According to a switching path (energies and Berry phases in r2SCAN+rVV10), KBiTi2O6 in I4mm has an ideal switching field of 15.9 MV/cm.